Calculated properties

At the optB88-vdW//rev-vdW-DF2 level, the reaction Ni(CO)4* → Ni(CO)3* + CO* on Si-terminated NiSi2(111) precovered with 5.2 CH3 per nm² (1.15 nm² cell) (remark: the same calculation in rev-vdW-DF2 missed its lab check on clean surfaces' barriers; it binds differently on the clean surface) shows a transition-state destabilization relative to the clean surface, both energies referenced to the gas (positive = less stable) of 0.14 eV.

According to r2SCAN with semicore states, an O atom (bonded to 2 In and 1 Ga at 1.83 to 2.14 Å) in amorphous indium gallium oxide with an atomic In:Ga ratio of 1:2 (pristine structure from quench run 4) (remark: such values missed their lab check; a learned potential made the glass) has a ¹⁷O quadrupole coupling C_Q (eQV_zz/h) of 6.60 MHz.

According to ωB97M-V/SMD//B3LYP-D4, the first transition state in the aqueous oxidation of the Si-H bond of Si(OH)3-H by H2SO5 (3 further explicit waters, etchant at 1 mol/L, its parts already together, multistep oxidation; at this point: Si-O forms and 2 H transfers) has a WBI of the Si–H bond to the leaving group of 0.83, an IAO atomic charge at the Si centre of 1.68 e, a q_IAO(leaving H) of -0.21 e and a Si-O Wiberg bond order (forming bond) of 0.17.

According to r2SCAN+rVV10, sphalerite-type GaN with Li and Zr occupying 12.5% and 25% of the cation sublattice, respectively (fully relaxed Ga₃₀Zr₁₂Li₆N₄₈ supercell, one special quasi-random structure) has a volume per cation of 24.78 Å3.

According to r2SCAN+rVV10, one H2O molecule in amorphous GeSe (at one cell's bottleneck, centred 2.62 Å from the nearest atom of the undisturbed glass, closest contact H to Se 2.33 Å) (remark: not checked against measurements; a learned potential made the glass) has an activation energy for permeation, from the gas phase to the top of the easiest path through the glass of 0.03 eV, an ETS − E_min for diffusion (TS: highest point of the easiest path through the glass, min: lowest-energy site) of 0.70 eV and a zero-point energy correction to the permeation barrier of 0.06 eV.

At the optB88-vdW//rev-vdW-DF2 level, adsorbed SiF₂CH₃ on ZrSi₂(021) (axes c < a < b) with Si termination (remark: the same calculation in rev-vdW-DF2 missed its lab check) shows an E_f (vs. CH₄(g), SiH₄(g), HF(g), H₂(g)) of -3.49 eV.

At the rev-vdW-DF2 level, O* on Co/Si-terminated CoSi(100) (O coverage 5.1 atoms/nm² (4 per cell), most weakly bound adatom at its most stable site, the rest staying adsorbed) shows a greatest distance moved by a host atom under the combined influence of the cell's O atoms of 0.39 Å and a host deformation energy E_def (per cell, all O atoms combined) of 1.20 eV.

At the DFT-r2SCAN level, an ordered alloy with Si on 1 of 16 Ru sites in Ru (P63/mmc) (neutral Ru15Si cell of symmetry P-6m2, in tension along [0001], other stresses relaxed) (remark: run without spin, though a magnetic state lies lower at the highest stress) shows a σ_true at 11.2% tensile strain of 36.6 GPa, a σ_true at 12.5% tensile strain of 35.8 GPa and a σ_true at 15% tensile strain of 34.1 GPa.

At the DFT-r2SCAN level, a near-interface hydrogen interstitial in HfO₂/SiO₂/strained Si₀.₇₅Ge₀.₂₅(001) (lattice-matched in plane to Si) (0.6 Å into the Si0.75Ge0.25 from interface 1, the upper (001) face of Si0.75Ge0.25 against SiO2, bonded to 2 Si at charge +1, bonded to 1 Si at charge -1) (remark: one site in one model; shallow levels aren't counted; its rebonding leaves an atom further out short of a bond) shows a stable charge state at the VBM of Si₀.₇₅Ge₀.₂₅ of 1 e and a stable charge state for the Fermi level at the Si₀.₇₅Ge₀.₂₅ conduction band minimum of -1 e.

At the DFT-r2SCAN level, a Zn atom (neighbours O at 1.88, 1.91, 2.03 and 2.17 Å; nearest metal In at 3.05 Å; 3.6 Å from the defect) at an O vacancy (charge +2; the missing O was bonded to 3 In; nearest metals In at 2.1 Å, In at 2.5 Å, In at 2.8 Å, Zn at 3.0 Å and Zn at 3.3 Å) in amorphous In-Zn oxide (In:Zn = 2:1) (remark: not checked against measurements; a learned potential made the glass; includes a lasting rearrangement of the glass; without the cell's charged background, about 0.2 eV higher per unit of positive charge; with the core hole its sign may differ) shows an initial-state zinc 1s core-electron binding energy minus its mean value in the film without defects of 0.04 eV and an initial-state Zn 1s core-level binding energy shift relative to the same atom in the defect-free structure of -0.31 eV.

According to LAK on r2SCAN geometries, an O atom (bonded to 1 In, 1 Ga and 1 Zn at 1.81 to 2.12 Å) in amorphous In-Ga-Zn-O (In:Ga:Zn = 1:2:1) (pristine structure from quench run 5) (remark: such values missed their lab check; a learned potential made the glass) has a ¹⁷O quadrupole coupling C_Q (eQV_zz/h) of 3.58 MHz.

At the HSE06-D3(BJ)//r2SCAN+rVV10 level, the reaction Al* + 3 F* + 2 Htfac(g) → Al vacancy + AlF(tfac)2(g) + 2 HF(g) (tfac = trifluoroacetylacetonate) at a top Al atom (originally bonded to 6 F) on α-AlF₃(011̄2), six-coordinated site (cell area 1.92 nm²) (remark: r2SCAN+rVV10 missed its lab check on which materials etch) shows a ΔE_overall per atom removed of 4.24 eV.

At the r2SCAN + Landauer transport level, Ru at the Σ7 (321)[-111] symmetric tilt grain boundary in fcc Cu (substituting for Cu, 4.18 solute atoms per nm²) (remark: this method missed its lab check on pure metals' clean boundaries; what a magnetic solute adds depends strongly on the functional; the functionals differ on the solute's moment; may not be converged) shows a segregation-induced change in GB specific resistance of 0.586 fΩ m², an ASR (area-specific resistance) of 0.742 fΩ m², a mean probability of electron backscattering at the interface of 45.9 % and a Landauer conductance per unit cross-sectional area of 0.6185 ×10¹⁵ S/m².

At the PBEsol on HSE06 geometries level, a Ga–C defect pair (Ga_Zr–C_O) in m-O₂Zr (charge +2, spin 1/2, on the O site with 3 Zr at a mean 2.09 Å, about C1 symmetry, nucleus: Ga with 1 C at 1.90 Å and 4 O at 1.93 to 2.04 Å, part of the defect, 1.9 Å from the atom with the most spin) shows a ⁶⁹Ga quadrupole coupling constant of -26.3 MHz and a Voronoi atomic spin population ρ of 0.033 electrons.

At the DFT-HSE06 level, Li on the Al site (Li_Al) in AlN (charge -1, spin 1/2, about C3v symmetry, nucleus: Al with 4 N at 1.87 to 1.91 Å, 1.89 Å from the atom with the most spin, mean of 3 alike) (remark: the isotropic part lacks core polarization) shows an isotropic component of the aluminum-27 hyperfine interaction of -26.8 MHz and a ²⁷Al dipolar hyperfine coupling b (A∥ = a_iso + 2b) of 1.01 MHz.

At the LAK on r2SCAN geometries level, an O atom (bonded to 1 In and 3 Zn; 3.52 Å from the defect) at an O vacancy with one H 4.1 Å away (charge -1; as H on metal; the missing O was bonded to 1 In and 3 Zn; the metals nearest to the vacant site are In at 1.4 Å, Zn at 1.8 Å, Zn at 2.1 Å, Zn at 2.7 Å and Zn at 3.3 Å) in amorphous indium zinc oxide with an atomic In:Zn ratio of 1:3 (remark: such values missed their lab check; a learned potential made the glass; it may ionize in a larger cell; metals trap two of the electrons, and in HSE06 such forms are almost never as stable as charge +1; the sign means little, as η is near 1) shows a ¹⁷O quadrupole coupling C_Q (eQV_zz/h) of -2.12 MHz.